Computed values

With transition-state theory with Eckart tunneling on CCSD(T)//ωB97X-D3(BJ), we obtain for the protolytic elimination of HBr from BBr2I + HI to form BBrI2 in the gas phase (remark: the same calculation in ωB97M-V missed its lab check on rates; its basis overbinds saddles with such heavy atoms, so the barrier is probably too low) a log10 of the rate constant in cm³ molecule⁻¹ s⁻¹ (100 °C, high-pressure limit) of -25.6, a log10 of the rate constant in cm³ molecule⁻¹ s⁻¹ (200 °C, high-pressure limit) of -23.0, a log10 of the rate constant in cm³ molecule⁻¹ s⁻¹ (300 °C, high-pressure limit) of -21.2 and a log10 of the rate constant in cm³ molecule⁻¹ s⁻¹ (400 °C, high-pressure limit) of -20.0.
Calculations on a phosphorus interstitial defect in titanium in P6_3/mmc, hexagonal (P_P2 = 1 bar, solid solution only, compounds not considered) with r2SCAN+rVV10 on rescaled r2SCAN geometries (remark: not checked against measurements; beyond the dilute limit, so only a formal value) yield a log10 of the solubility in P atoms per host atom (100 °C) of 25.1, a log10 of the solubility in P atoms per host atom (400 °C) of 11.7 and a log10 of the solubility in P atoms per host atom (800 °C) of 5.6.
With r2SCAN, we obtain for the Cl-O pair (Cl off-centre on a vacant Ir site and O off-centre on a vacant Ir site) in Ir in Fm-3m (108-site supercell, 2.23 Å apart, on lattice sites 2.72 Å apart, sharing no host neighbours, Cl beside 4 Ir, O beside 2 Ir) (remark: this method missed its lab check on indium's pairs in Cu and Ag; may include binding to the vacancies beside the guests; the interaction reaches far, so further shells and periodic images may matter) a binding energy (positive if they attract) of 0.897 eV.
Calculations on the surface reaction WOF4_ad → WF4_ad + O_ad on Si-terminated WSi2(112) (tetragonal phase) in the presence of 18.5 coadsorbed W per nm² (supercell area of 1.24 nm²) with harmonic transition-state theory on rev-vdW-DF2 (remark: this method missed its lab check on clean surfaces' barriers; an adsorbed state may be short-lived; it may split as it lands; the barrier may be too high, as the path starts above the reactants' lowest state; the surface itself rearranges; the layer is metastable; may be too fast, as any rise to the separated fragments isn't counted; further bonds break past the saddle) yield a log10 of the forward rate constant in s⁻¹ (200 °C) of 3.4, a log10 of the forward rate constant in s⁻¹ (300 °C) of 5.0 and a log10 of the forward rate constant in s⁻¹ (400 °C) of 6.2.
Calculations on an O atom (bonded to 2 Ga and 1 Zn at 1.84 to 1.99 Å) (the higher in coupling of 2 such) in amorphous GaZnO_x (Ga/Zn = 1/1) (sample 6, generated by quenching, no defect introduced) with HSE06 on r2SCAN geometries (remark: such values missed their lab check; a learned potential made the glass) yield a quadrupole coupling C_Q of ¹⁷O of 5.41 MHz.
With r2SCAN+rVV10, we obtain for an As atom (bonded to 3 H, and to Ga of the surface) of intact adsorbed AsH3 on clean (10-10)-oriented GaN surface (adsorbate coverage of 1.01 per nm²) a shortest bond length As-H of 1.50 Å, a longest bond length As-H of 1.51 Å, a bond length As-Ga (to the surface) of 2.60 Å and a height above the adsorbate-free surface's top heavy atom of 2.2 Å.
With r2SCAN+rVV10, we obtain for bare Rh(100) following fluorine adsorption, 20.9 × 10¹⁴ cm⁻² F added (1.15 nm² supercell) (remark: a rebuilt layer, which a real surface needn't reach; its electronic state is in doubt; r2SCAN+rVV10's magnetism here may be an artefact) a number of broken back bonds in the cell of 28.
Calculations on a Ga atom (bonded to 5 O; 3.74 Å from the defect) at an O vacancy holding two H (charge +2; as one H on metal and a hydroxyl; the missing O was bonded to 2 Ga and 1 Zn; nearest metals Ga at 1.8 Å, Ga at 1.9 Å, Zn at 2.6 Å, Zn at 3.2 Å and Ga at 3.4 Å) in amorphous multicomponent oxide with In, Ga and Zn cations in a mole ratio of 1:3:6 with r2SCAN (remark: such values missed their lab check; a learned potential made the glass) yield a quadrupole coupling C_Q of ⁷¹Ga of -18.0 MHz and a field-gradient asymmetry η of 0.33.
Calculations on CH3CH2CH2(a) → CH3CH2CH(a) + H(a) on Ti5Si3(0001)-Si/Ti with harmonic transition-state theory on optB88-vdW//rev-vdW-DF2 (remark: the same calculation in rev-vdW-DF2 missed its lab check on barriers; the program warned about an electronic state; the barrier may be too low, as DFT didn't follow the whole path) yield a log10 of the forward rate constant in s⁻¹ (200 °C) of 4.3, a log10 of the forward rate constant in s⁻¹ (300 °C) of 5.9, a log10 of the forward rate constant in s⁻¹ (400 °C) of 7.1 and a log10 of the backward rate constant in s⁻¹ (300 °C, per site at unit coverages) of -1.6.
With ωB97M-V//ωB97X-D3(BJ), we obtain for the reaction Sc(N(CH3)2)3(g) + Si2H6(g) → Sc(N(CH3)2)2(SiH3)(g) + SiH3N(CH3)2(g) (remark: not checked against measurements) a transition-state enthalpy at 298 K (relative to the separated reactants, singlet path, step 1 of 2) of -23.5 kJ/mol.
With PBE0-D3(BJ)//ωB97X-D3(BJ), we obtain for the gas-phase dissociative ionization e⁻ + P(NEtMe)2(OH) → P(NEtMe)2 + OH⁺ + 2 e⁻ (remark: not checked against measurements) a thermochemical threshold energy at 0 K of 16.95 eV.
With r2SCAN, we obtain for an O atom (bonded to 2 In and 2 Ga; 3.66 Å from the defect) at an O vacancy holding one H (charge +1; as H on metal; the missing O was bonded to 2 In and 2 Ga; nearest metals Ga at 1.6 Å, In at 2.2 Å, In at 2.3 Å, Ga at 2.6 Å and Ga at 3.6 Å) in amorphous InGaO_x (In/Ga = 1/1) (remark: such values missed their lab check; a learned potential made the glass) a quadrupole coupling C_Q of ¹⁷O of -2.33 MHz and a field-gradient asymmetry η of 0.47.
With r2SCAN, we obtain for GaSb (F-43m) at 6.25% Te occupancy of the Sb site (1.1×10²¹ Te atoms per cm³) (non-SOC calculation, ordered array of charge-neutral dopants, undoped r2SCAN+rVV10 cell parameters) (remark: not checked against measurements) a shift of the valence band edge on doping (aligned at the host's cores) of -0.126 eV, a spectral weight kept by the valence band edge of 98 %, a share of the valence band edge on Te of 3.5 %, a shift of the conduction band edge on doping (aligned at the host's cores) of -0.147 eV, a spectral weight kept by the conduction band edge of 97 % and a share of the conduction band edge on Te of 3.1 %.
Calculations on a Si vacancy near the interface of Al2O3 on Si(001) (4.6 Å into the Si from interface 1, the upper (001) face of Si against Al2O3, at a site bonded to 4 Si) with HISS (remark: one site in one model; shallow levels aren't counted; the defect moves or rebonds away from this site; a nearby site is lower; a lower state of another sort isn't counted; includes a wider rearrangement of the stack) yield a stable charge with the Fermi level at the VBM of Si of 1 e and a stable charge with the Fermi level at the CBM of Si of -2 e.
With r2SCAN+rVV10, we obtain for a shorted capacitor of tetragonal (P4mm) PbTiO3 (001) between Cu(001) electrodes (16 cation planes thick, ending in TiO2 below and PbO above, fcc Cu strained to fit the film, abrupt single-domain model, polarized toward the top interface, reached by spontaneous reversal from the opposite polarity) (remark: not checked against measurements; the electrode is strained by up to 8.7%; a band edge is near the Fermi level in r2SCAN+rVV10, so carriers may spill into the film) an out-of-plane zero-field polarization of the structure in the film's middle of 80.3 μC/cm² and an electric displacement field in the film's middle of 79.0 μC/cm².
Calculations on an O vacancy with one H inside, in amorphous InScO (cation ratio In:Sc = 5:1) (site mean) with r2SCAN (remark: a learned potential made the glass; not checked against measurements; leaves out levels buried in the valence band, so may be too shallow; some of its traps are shallow in r2SCAN, and may ionise in a larger cell) yield a filled Kohn-Sham defect level relative to the conduction band minimum (charge -1) of -0.44 eV.